Calculated properties

initially bare amorphous InGaZnO₄ surface at an adsorbed HF coverage of 12.0 nm⁻², 1.16 nm² surface cell | HSE06//r²SCAN+rVV10 (remark: a rebuilt layer, which a real surface needn't reach; one patch of a glass that a learned potential made) | valence band maximum of the slab's upper half relative to vacuum -9.29 eV | lowest unoccupied state in the upper half of the slab, referenced to the vacuum level -4.42 eV
α-quartz SiO2 (P3221), F on O's site next to a vacancy of Si, charge -2, spin 1/2, about C1 symmetry, nucleus: Si with 4 O at 1.58 to 1.66 Å, 3.54 Å from the atom with the most spin | DD-PBE0 on HSE06 geometries (remark: HSE06, which gave the structure, may spread the hole too far; the isotropic part lacks core polarization) | ²⁹Si Fermi contact term -5.32 MHz | axial component b of the ²⁹Si hyperfine tensor (A∥ = a + 2b) -3.53 MHz